Computed values

r2SCAN gives orthorhombic Ni4In (Immm) (no spin) an atomic volume of 12 Å³ per atom.

OFR2 gives trigonal Co2IrTi3 (P-3m1) (remark: doubtful: it includes the strain energy of another functional's geometry) a ΔHf of -0.6 eV/atom.

MACE-MPA-0 (machine-learned potential) predicts that tetragonal MoTa4HfSi4 (P4/m) has a Hill-averaged shear modulus GH of 119.8 GPa, an E_Hill of 304.1 GPa, an elastic modulus C11 of 372.4 GPa, an elastic modulus C12 of 140.4 GPa, an elastic modulus C13 of 158.4 GPa and an elastic modulus C33 of 318.4 GPa.

LDA predicts that trigonal Zn2CaO3 (P3m1) (at 12 GPa) has an electron effective mass of 0.25 mₑ.